According to DFT (LDA), orthorhombic MgMnSeTe [Pmm2, no. 25] (remark: not the ground state) has an electron effective mass of 1.41 electron masses.